Calculated properties

Mo-site Ta (TaMo) in scheelite-type SrMoO4 [#88] (site fraction 1/4) was studied in DFT-r2SCAN (remark: doubtful), where its substitutional energy equals 0.21 eV.